Computed values

Formula & Case & Theory & Remark & ΔBE(In 3d5/2) vs. the substrate peak [eV] \\
\hline
clean amorphous InGaZnO$_4$ surface & surface In atom (bonded to 4 O, and to O of the adsorbate; 1.2 Å below the adsorbate-free surface's top heavy atom) beside intact adsorbed RuO4, surface coverage 0.86 nm⁻² & HSE06 ΔSCF on r2SCAN+rVV10 geometries & its lab check passed, but had no case like this; one small patch, and a learned potential made the glass & 0.22 \\